First-principles data

Within GGA-PBEsol, VPtSSe3 (P3m1) is found to have a N(E) within ~0.2 eV of EF of 0.458 states/eV per atom, a spin polarization P close to the Fermi level of 76.68 % and a largest local magnetic moment (spin contribution) of 1.357 μB.
SnCdSe₂ (P4mm, No. 99) was studied in r2SCAN+rVV10 (remark: doubtful), where its N(E) within ~0.2 eV of EF equals 0.129 states/eV per atom.
RbPbInP2 (P-4m2) was studied in GGA-PBE, where its N(E) within ~0.2 eV of EF equals 0.332 states/eV per atom.
Within GGA-PBEsol, ordered Ta₀.₅Nb₀.₅N (Pmm2, No. 25) (under 6 GPa pressure) is found to have a N(E) within ~0.2 eV of EF of 0.068 states/eV per atom.
monoclinic tantalum ditelluride (C2/m, No. 12) (+0.8% (001) biaxial strain) was studied in PBE+D3(BJ), where its N(E) within ~0.2 eV of EF equals 0.379 states/eV per atom, its E_strained − E_unstrained equals 1.206 meV atom⁻¹ and its average of the two in-plane principal stresses (tension taken as positive) equals 0.935 GPa.
TiW₂Ta (Pmmm, No. 47) was studied in GGA-PBE, where its N(E) within ~0.2 eV of EF equals 1.213 states/eV per atom and its avg. Fermi velocity vF equals 4.526 10⁵ m/s.
Within PBE+D3(BJ), ZnGePAs (R3m, No. 160) (under 2 GPa pressure) is found to have a N(E) within ~0.2 eV of EF of 0.067 states/eV per atom.
Within GGA-PBEsol, HfWN2 (P-6m2) (on the lattice of VWN2) is found to have a N(E) within ~0.2 eV of EF of 0.211 states/eV per atom and an avg. Fermi velocity vF of 3.293 10⁵ m/s.
ZrTi2VC4 (Pmmm) (-3.6% biaxial strain in the (001) plane, other dimensions held) was studied in PBE+SOC, where its N(E) within ~0.2 eV of EF equals 0.295 states/eV per atom.
InAg (Fd3̄m, No. 227) was studied in r2SCAN meta-GGA, where its N(E) within ~0.2 eV of EF equals 0.361 states/eV per atom and its avg. Fermi velocity vF equals 11.56 10⁵ m/s.
Within GGA-PBEsol, AlAuCu₂ (Fm3̄m, No. 225) (under 7.5 GPa pressure) is found to have a N(E) within ~0.2 eV of EF of 0.250 states/eV per atom and an avg. Fermi velocity vF of 12.64 10⁵ m/s.
Within DFT-LDA, TaZn3 (Pm-3m) is found to have a N(E) within ~0.2 eV of EF of 0.323 states/eV per atom and an avg. Fermi velocity vF of 5.828 10⁵ m/s.
Within GGA-PBEsol, NiPd₂PtSi₄ (Pm, No. 6) (uniaxial [100] strain of +2%, laterally clamped) is found to have a N(E) within ~0.2 eV of EF of 0.285 states/eV per atom, an E_strained − E_unstrained of 4.690 meV atom⁻¹ and a σ (uniaxial, tension positive) of 5.096 GPa.
ordered NiGe₀.₅Si₀.₅ (P2₁/m, No. 11) (-2% uniaxial strain parallel to [010]) was studied in GGA-PBE, where its N(E) within ~0.2 eV of EF equals 0.328 states/eV per atom, its E_strained − E_unstrained equals 1.722 meV atom⁻¹ and its σ (uniaxial, tension positive) equals -1.682 GPa.
Within r2SCAN+rVV10, ordered In₀.₅Ga₀.₅Te (R3̄m, No. 166) is found to have a N(E) within ~0.2 eV of EF of 0.411 states/eV per atom and an avg. Fermi velocity vF of 9.027 10⁵ m/s.
W₂Ta₃C₅ (R3̄m, No. 166) (strained +5.4% in shear between [11̄00] and [112̄0]) was studied in DFT-LDA, where its N(E) within ~0.2 eV of EF equals 0.338 states/eV per atom.
Within revPBE, NiSi2 (Fm-3m) (-1% uniaxial strain along [001]) is found to have a N(E) within ~0.2 eV of EF of 0.305 states/eV per atom, an avg. Fermi velocity vF of 7.004 10⁵ m/s, an E_strained − E_unstrained of 0.355 meV atom⁻¹ and a σ (uniaxial, tension positive) of -0.796 GPa.
PbZnSe2 (R-3m) was studied in DFT-LDA (remark: doubtful), where its N(E) within ~0.2 eV of EF equals 0.061 states/eV per atom.
Within DFT-LDA, Al₄TiCo₂ (Cm, No. 8) is found to have a N(E) within ~0.2 eV of EF of 0.635 states/eV per atom.
Within PW91, AgAsSe₂ (R3̄m, No. 166) (under 0.5 GPa pressure) is found to have a N(E) within ~0.2 eV of EF of 0.111 states/eV per atom.
Within GGA-PBE, NbCrCN (R3m, No. 160) is found to have a N(E) within ~0.2 eV of EF of 0.306 states/eV per atom, an avg. Fermi velocity vF of 3.994 10⁵ m/s, a spin polarization P close to the Fermi level of -26.40 %, a largest local magnetic moment (spin contribution) of 2.097 μB, a directionally averaged bare plasma frequency of 4.227 eV and an ωp (basal plane) of 4.680 eV.
TaWMoN3 (P3m1) (+1% biaxial strain in the (0001) plane) was studied in r2SCAN meta-GGA, where its N(E) within ~0.2 eV of EF equals 0.472 states/eV per atom.
Within PBE+D3(BJ), AgGeF₆ (P1̄, No. 2) is found to have a N(E) within ~0.2 eV of EF of 0.624 states/eV per atom.
ReTiTe₄ (P6̄m2, No. 187) (under 4 GPa pressure) was studied in rev-vdW-DF2, where its N(E) within ~0.2 eV of EF equals 0.796 states/eV per atom.
HfTiN2 (P-6m2) was studied in rSCAN, where its N(E) within ~0.2 eV of EF equals 0.275 states/eV per atom.
Within GGA-PBEsol, W₂NbTa₂C₅ (C2/m, No. 12) is found to have a N(E) within ~0.2 eV of EF of 0.394 states/eV per atom.
RuTiLa₂O₆ (P4/mmm, No. 123) (under 8 GPa pressure) was studied in SCAN, where its N(E) within ~0.2 eV of EF equals 0.247 states/eV per atom.
Within GGA-PBE, NiPdPtMn (Pmmm, No. 47) (at the lattice parameters of MnCoPdNi) is found to have a N(E) within ~0.2 eV of EF of 0.891 states/eV per atom, an avg. Fermi velocity vF of 3.128 10⁵ m/s, a spin polarization P close to the Fermi level of 10.59 % and a largest local magnetic moment (spin contribution) of 3.321 μB.
NbTa₂HfN₄ (P3m1, No. 156) was studied in SCAN, where its N(E) within ~0.2 eV of EF equals 0.389 states/eV per atom.
IrTi₂HfSi₄ (Pm, No. 6) (+3% (001) biaxial strain) was studied in GGA-PBE, where its N(E) within ~0.2 eV of EF equals 0.511 states/eV per atom.
A sheet of ReMoTe₄ was studied in WC, where its N(E) within ~0.2 eV of EF equals 0.365 states/eV per atom.
CdCuO2 (R3m) (-0.5% uniaxial strain along [0001]) was studied in optB86b-vdW, where its N(E) within ~0.2 eV of EF equals 0.810 states/eV per atom, its avg. Fermi velocity vF equals 1.913 10⁵ m/s and its largest local magnetic moment (spin contribution) equals 0.001 μB.